Calculated properties

Within MACE-MPA-0 (machine-learned potential), HfTaNb₄N₆ (space group P3m1) (remark: without LO-TO splitting) is found to have a highest optical phonon frequency at Γ of 547 1/cm.